Calculated properties

crystal; space group; system; functional; remark; result
BeSnP₂; I-42d, #122; (213) slab; r²SCAN; may be polar; surface energy σ 1.09 J/m^2
Ti6C5H; C2/m; -; r²SCAN; -; enthalpy of formation -0.98 eV atom⁻¹
BaCrTeO₆; C2, #5; -; HSE06; -; calculated energy band gap 2.89 eV
Ca₅ZnO₆; C2/m, #12; -; r2SCAN+U ΔSCF, scaled to measurement; -; predicted lowest Ce³⁺ 4f → 5d excitation energy 2.47 eV
HoRh4Si2; Pnma; (411) surface; r²SCAN; -; electron work function 4.34 eV
Ba₃In₄O₉; R32, #155; -; G0W0@r2SCAN, before the exciton; -; calculated G₀W₀ quasiparticle gap (excitonic effects neglected) 3.41 eV
Ca3Cu8Sn4; P63mc; (21-31) surface; r²SCAN; -; surface energy σ 1.05 J/m^2
Ga₂GeO₅; Pnma, #62; -; derived from HSE06, and from the study of self-trapping (r2SCAN, with the carrier's self-interaction removed), with any spin-orbit correction; -; calculated energy gap, corrected for any spin-orbit coupling, minus the depth of the self-trapped hole (STH) state measured from the VBM 1.79 eV